Calculated properties

Formula & Space group & System & Functional & Remark & Result \\
\hline
adlayer of acac on Al-terminated RuAl(100) & - & 1.07 nm² cell, acac: acetylacetonate & optB88-vdW//rev-vdW-DF2 & not checked against measurements; at best metastable in rev-vdW-DF2 & mean formation energy per adsorbate at 4.7 per nm², referenced to CH4(g), H2O(g) and H2(g) 3.44 eV \\
rutile TiO2 & - & (111) film at +1% biaxial strain, space group C2/c & r2SCAN+rVV10 & not checked against measurements; its symmetry isn't settled & average Ti–ligand bond length 1.958 angstrom; minimum Ti bond distance d_min 1.897 angstrom; effective co-ordination number of titanium 5.9; Δr_max(Ti) from the ideal site 0.09 angstrom; Δr_max(O) from the ideal site 0.01 angstrom \\
gaseous SiF3(OH) & - & name: trifluoro(hydroxy)silane & CCSD(T)//ωB97X-D3(BJ) & not checked against measurements & vertical ionization energy 13.94 eV; adiabatic ionisation energy 12.85 eV \\
reaction BC* → B* + C* on Al-terminated γ-TiAl(110) & - & - & harmonic transition-state theory on r2SCAN+rVV10//rev-vdW-DF2 & the same calculation in rev-vdW-DF2 missed its lab check on barriers; the slab's lower magnetic state isn't used & log10(kf/s⁻¹) at 200 °C -0.1; log10(kf/s⁻¹) at 300 °C 2.2; log10(kf/s⁻¹) at 400 °C 3.9; log10 kb (s⁻¹ per site, unit coverages) at 300 °C 6.1 \\
the gas-phase dissociative electron attachment e⁻ + SiF3(O2CH) → SiF2(O2CH) + F⁻ & - & - & PBE0-D3(BJ)//ωB97X-D3(BJ) & not checked against measurements & minimum energy thermochemically required for the reaction at 0 K 3.34 eV \\
bare Mo(110) & - & HfCl4 adsorbed on a full inhibitor layer of butanethiol (bound by BuSH → C4H9S* + ½ H2; 5.9 per nm²), 1.54 nm² cell & transition-state theory on optB88-vdW//r2SCAN+rVV10 & not checked against measurements; with estimated vibrations & log10 of the rate coefficient for molecular desorption in s⁻¹ at 150 °C 12.5 \\
gaseous WMe & - & name: methyltungsten & PBE0-D3(BJ)//ωB97X-D3(BJ) & - & electronic spin-state splitting E_quartet − E_sextet 0.72 eV \\
Ba5Ga5Sn & P-6m2 & r2SCAN structure & r2SCAN with spin–orbit coupling & - & ballistic-limit conductance per cross-sectional area, current crossing the (0001) plane 0.155 ×10¹⁵ S/m²; ballistic-limit conductance per cross-sectional area, current crossing the (10-10) plane 0.187 ×10¹⁵ S/m²; ballistic-limit conductance per cross-sectional area, current crossing the (11-20) plane 0.199 ×10¹⁵ S/m²; ballistic-limit conductance per cross-sectional area, current crossing the (10-11) plane 0.196 ×10¹⁵ S/m² \\
Al (aluminum) & Fm-3m & unsupported 2.96-nm-thick nanosheet with (110) faces, made, 21 ML thick & RPBE on rescaled r2SCAN geometries & - & DOS at EF 0.453 states/(eV atom) \\
the Σ11 (332)[1-10] symmetric tilt grain boundary in diamond-cubic C & - & - & DFT (r2SCAN) & not checked against measurements; the work of separation may be too high; may not be converged & work of separation per unit area 6.45 J m⁻² \\
SiO2 on the (001) surface of relaxed Si0.25Ge0.75 & - & Si atom (bonded to 2 O at 1.63 to 1.64 Å, 1 Ge at 2.32 Å and 1 Si at 2.34 Å; 0.8 Å into the Si0.25Ge0.75 from the interface) in a stack & r2SCAN ΔSCF on HSE06 geometries & atoms' shifts narrowly missed their lab check; one small model of the interface; the alloy is an ordered stand-in; the frozen core made Si's shifts 12% too large in test molecules & silicon 2p binding energy minus its average over the interior of the Si0.25Ge0.75 1.46 eV \\
amorphous In-Ga-Zn oxide (In:Ga:Zn = 5:1:3) & - & O atom (bonded to 3 In and 1 Zn at 1.98 to 2.46 Å), defect-free, quenched sample 4 & r2SCAN with semicore states & such values missed their lab check; a learned potential made the glass; the sign means little, as η is near 1 & C_Q(¹⁷O) -2.84 MHz \\
InP (indium phosphide) & - & Nb substitutional on In, defects of charge +2, ignoring scattering from mobile carriers & PBEsol (partly with r2SCAN force constants) + T-matrix and Boltzmann transport & the same calculation in r2SCAN missed its lab check on dopants that give free carriers; the defect's scattering is probably a little low; from a small supercell, whose images affect the defect strongly & defect concentration giving ΔκL/κL,0 = −10% at room temperature 3.4e+18 per cm³; defect concentration giving ΔκL/κL,0 = −50% at room temperature 4.8e+19 per cm³ \\
theta-alumina & C2/m & N substitutional on O, charge +2, spin 1/2, on the O site with 3 Al at a mean 1.83 Å, about C1 symmetry, nucleus: N with 1 O at 1.38 Å and 2 Al at 1.91 to 2.08 Å, part of the defect and with the most spin & hybrid DFT (HSE06) & - & ¹⁴N principal hyperfine coupling constant (smallest in magnitude) -6.61 MHz; principal component of A(¹⁴N) with the second-largest magnitude -8.23 MHz; principal ¹⁴N hyperfine coupling constant of largest magnitude 105 MHz; core-polarization correction to the ¹⁴N Fermi-contact hyperfine coupling -36.9 MHz \\
NiSi (nickel monosilicide) & Pnma & (102)-oriented surface, outer planes as cut: Ni/Si/Ni/Si2 at depths of 0.0/0.5/0.6/0.9 Å, axes: 5.2 × 3.4 × 5.6 Å & RPBE//rev-vdW-DF2 & not checked against measurements & E_surf 1.7 J m⁻² \\
AlH3(N(CH3)3) adsorbed on Al/Ni-terminated NiAl(110) precovered with 1.2 iPr-amd per nm² & - & 1.64 nm² cell, iPr-amd: N,N'-diisopropylacetamidinate & r2SCAN+rVV10//rev-vdW-DF2 & the same calculation in rev-vdW-DF2 missed its lab check on clean surfaces; the clean surface's cell may differ in width & change in adsorption energy relative to the clean surface (positive = weaker binding) 0.41 eV \\
interstitial hydrogen near the interface between Si3N4 and Si(001) & - & interface 1, 1.0 Å deep in Si, 1 bonded N neighbours when charged +1, 1 bonded Si when charged -1 & hybrid DFT (HSE06) & one site in one model & integrated spin density in charge state +1 0.00 Bohr magnetons; shortest bond distance from the H atom, to a neighbouring N, charge state +1 1.026 angstrom; intrinsic atomic orbital charge, H atom, q = +1 0.29 e \\
alpha-quartz silica & P3_221 & Cu substitutional on Si, most favourable atomic arrangement for each defect charge & hybrid DFT (HSE06) & the supercell may bias an open shell's anisotropy; not checked against measurements & biaxial strain coefficient of the formation energy ((001) plane, tensile strain positive) in charge state -2, Fermi energy at the valence-band maximum -56 meV/%; minimum ∂E_form/∂ε over orientations, uniaxial tension along [100] with lateral relaxation, charge state -2, Fermi level at Ev -40 meV/%; max. dE_f/dε over orientations (uniaxial stress ∥ [100], tensile ε > 0, q = -2, EF = E_VBM) -4 meV/% \\
dissociative electron attachment to gas-phase SiHFClI yielding SiFClI⁻ + H & - & - & PBE0-D3(BJ)//ωB97X-D3(BJ) & not checked against measurements & minimum energy thermochemically required for the reaction at 0 K 0.78 eV \\
bcc molybdenum (100) surface beneath a thin SiO2 film quenched from the melt & - & layer areal density 40 atoms/nm², average of 2 samples, 159 Å² in-plane cell & r2SCAN + Boltzmann transport & this method missed its lab check; a learned potential made the layer; the bare face reconstructs in this cell & complement of the specularity parameter, 1 - p (0 for specular scattering) 0.828; excess resistivity × film thickness per surface, thick-film limit 10.59 μΩ cm nm \\
monoclinic hafnium oxide & P2_1/c & H–vacancy complex (H_i–V_Hf), charge -3, atom: Hf with 7 O at 1.94 to 2.38 Å, 2.9 Å from the defect & r2SCAN ΔSCF & such values missed their lab check, which had only other elements; the frozen core may make Hf's shifts 10 to 20% too large & Hf 4f XPS chemical shift relative to the defect-free host -0.96 eV; initial-state contribution to the Hf 4f core-level shift relative to the perfect crystal -0.96 eV; final-state contribution to the Hf 4f core-level shift relative to the perfect crystal 0.00 eV \\
lone Cs atom on a substrate-free pristine 1T-HfS2 single layer & - & as adsorbed, periodic sheet model with 48 atoms & HSE06+rVV10 on r2SCAN+rVV10 geometries & the spin state depends on the k-mesh & HOMO energy relative to the vacuum level on the atom's side -3.73 eV; lowest unoccupied level relative to vacuum on the atom side -3.49 eV \\
CHC on O/Ru(0001) at an O precoverage of 3.9 atoms/nm² & - & lateral cell area: 1.02 nm² & rev-vdW-DF2 & - & net Bader charge of the adsorbate -0.73 e; adsorbate-induced work function change -0.09 eV; maximum harmonic vibrational wavenumber of the adsorbate 3064 cm-1 \\
gaseous SiF(NH2)2 & - & name: diamidofluorosilicon & ωB97X-D3(BJ) & - & Si partial atomic charge (Hirshfeld) 0.37 e; F partial atomic charge (Hirshfeld) -0.22 e; net charge of each amido ligand from Hirshfeld population analysis -0.07 e; Hirshfeld spin population on the Si atom 0.72; Hirshfeld spin population on the F atom 0.07; integrated Hirshfeld spin density on each amido ligand 0.12 \\